crystal  space group  case  theory  result
Ga$_{4}$NP$_{2}$Sb  P3m1, #156  neutral Sb antisite on the N site, calculated in a cell of 32 atoms  LDA  density of electronic states g(E) within roughly 0.4 eV on either side of the Fermi level 0.129 states/eV per atom
GaMnCu$_{2}$Se$_{4}$  I$\bar{4}$2m, #121  Ge dopant on a Ga site, sublattice concentration 1/4  PBEsol  density of electronic states g(E) within roughly 0.4 eV on either side of the Fermi level 0.326 states/eV per atom; spin polarization near the Fermi level 62.44 %; net spin magnetisation per cell 16.94 μ_B; maximum site-projected spin moment 3.918 μ_B
VAu6Ag  P4/mmm  neutral Au vacancy (next to 8 Au and 4 V), 32-atom cell  r2SCAN  density of electronic states g(E) within roughly 0.4 eV on either side of the Fermi level 0.572 states/eV per atom; net spin magnetisation per cell 0.000 μ_B; maximum site-projected spin moment 2.698 μ_B
TaTiB$_{3}$  Cmcm, #63  -  PBEsol  density of electronic states g(E) within roughly 0.4 eV on either side of the Fermi level 0.178 states/eV per atom
GaPt$_{6}$Mg  P4/mmm, #123  -  vdW-DF3-opt1  density of electronic states g(E) within roughly 0.4 eV on either side of the Fermi level 0.668 states/eV per atom
PtY$_{8}$Se$_{3}$S$_{4}$  R$\bar{3}$m, #166  neutral Se antisite on the S site (site 1 of 2), calculated in a cell of 64 atoms  r2SCAN  density of electronic states g(E) within roughly 0.4 eV on either side of the Fermi level 0.454 states/eV per atom
Cu$_{7}$Au  Fm$\bar{3}$m, #225  -  PBEsol  density of electronic states g(E) within roughly 0.4 eV on either side of the Fermi level 0.318 states/eV per atom
NpAsSe  P4/nmm  neutral Se vacancy, 24-atom cell  PBEsol+SOC  density of electronic states g(E) within roughly 0.4 eV on either side of the Fermi level 1.773 states/eV per atom; net spin magnetisation per cell 27.06 μ_B; maximum site-projected spin moment 3.332 μ_B; maximum magnitude of the site-projected orbital moment 3.085 μ_B